Within transition-state theory on r2SCAN+rVV10 (no better than guessing on published processes), the initial uptake of tricarbonyl(1,3-cyclohexadiene)ruthenium after the inhibitor 3-hexyne (100 Pa; a layer with a one-molecule gap in each cell wherever it stays) on clean Ru(0001) surface versus an a-SiO₂ surface with 4.1 OH groups per nm² (partial pressure of the precursor: 10 Pa) (remark: this method missed its lab check on sticking probabilities; first steps on ideal surfaces, not a film's selectivity; one patch of a glass that a learned potential made; the limits are for a further step that takes 1 s or no time; the slab has a lower form; this approach missed its lab check on selectivity; uptake on Ru(0001) is rough; uptake on SiO2 may be too low) is found to have a log10 uptake-rate ratio, Ru(0001) over SiO₂, at 150 °C (lower bound) of -0.9, a log10 uptake-rate ratio, Ru(0001) over SiO₂, at 250 °C (lower bound) of -1.1, a log10 uptake-rate ratio, Ru(0001) over SiO₂, at 350 °C (lower bound) of -1.2, an upper limit of log10 of the uptake rate on Ru(0001) over that on SiO₂ at 150 °C of 6.9, an upper limit of log10 of the uptake rate on Ru(0001) over that on SiO₂ at 250 °C of 7.6 and an upper limit of log10 of the uptake rate on Ru(0001) over that on SiO₂ at 350 °C of 5.8.